Calculated properties

compound, space group, case, theory, remark, result
Si, -, "C–O defect pair (Cᵢ–Oᵢ), Cs-symmetric defect, net charge 0", PBEsol at r²SCAN's lattice, -, "C–Si separation averaged over 3 neighbours of the defect's carbon atom (64-site supercell, single-k-point sampling) 1.783 Å; O–Si separation averaged over 2 neighbours of the defect's oxygen atom (64-site supercell, single-k-point sampling) 1.769 Å"
α-quartz SiO2, P3221, "C on O's site next to interstitial Li, charge 0, C1 symmetry", r2SCAN, further local modes may be missing, mean separation of the defect's carbon atom from 3 neighbouring silicon atoms 1.841 Å; total spin moment m_spin 1 μB
Si2N2O, Cmc21, "C on N's site next to O on N's site, charge +1, C1 symmetry", HSE06 at r²SCAN's lattice, -, mean separation of the defect's carbon atom from 3 neighbouring silicon atoms 1.805 Å; mean separation of the defect's oxygen atom from 3 neighbouring silicon atoms 1.780 Å